Computed values

When P substituting for C (6-fold site) in Al8C3N4 [R-3m] (1 in 9) is calculated with DFT-r2SCAN, the a-axis lattice constant is 3.240 Å, the length of lattice vector c is 56.01 Å, the mean dopant-site bond length (CN = 6) is 2.348 Å and the volume change per atom is 2.829 %.
When Pb4SnSe5 [R-3m, No. 166] is calculated with DFT-r2SCAN, the a-axis lattice constant is 4.345 Å and the length of lattice vector c is 53.27 Å.
We ran DFT-r2SCAN on Ti3CAsN [P-3m1, No. 164] and found that its a-axis lattice constant is 3.152 Å and its length of lattice vector c is 16.63 Å.
When a P-on-Se substitution (P_Se) (site 2 of 2) in Hg4SSe3 [Pmn21, No. 31] (1 in every 12 substituted) is calculated with DFT-r2SCAN, the a-axis lattice constant is 8.571 Å, the unit cell dimension b is 7.471 Å, the length of lattice vector c is 7.082 Å, the mean dopant-site bond length (CN = 4) is 2.461 Å and the volume change per atom is -1.158 %.
We ran DFT-r2SCAN on a La-on-Sc substitution (La_Sc) in scandium aluminate perovskite (1 in every 8 substituted) and found that its a-axis lattice constant is 5.251 Å, its unit cell dimension b is 7.282 Å, its length of lattice vector c is 5.003 Å, its mean dopant-site bond length (CN = 8) is 2.454 Å and its volume change per atom is 3.048 %.
When MgFe6Ge4 [R-3m] is calculated with DFT-r2SCAN, the a-axis lattice constant is 5.094 Å, the length of lattice vector c is 20.05 Å, the crystallographic density D_x is 7.184 g/cm3, the ⟨d_NN⟩ is 2.509 Å and the shortest nearest-neighbor distance is 2.486 Å.
We ran DFT-PBEsol on an Ag-on-Cu substitution (Ag_Cu) in MnCo2CuN [P2/m, No. 10] (1 in every 6 substituted) and found that its a-axis lattice constant is 3.699 Å, its unit cell dimension b is 3.696 Å, its length of lattice vector c is 3.741 Å, its mean dopant-site bond length (CN = 12) is 2.716 Å and its volume change per atom is 1.352 %.
We ran r²SCAN+D3(BJ) on a Br-on-I substitution (Br_I) (site 2 of 3) in ZrI2Cl [Amm2, No. 38] (1 in every 16 substituted) and found that its a-axis lattice constant is 6.390 Å, its unit cell dimension b is 12.38 Å, its length of lattice vector c is 7.309 Å, its mean dopant-site bond length (CN = 2) is 2.730 Å and its volume change per atom is -0.245 %.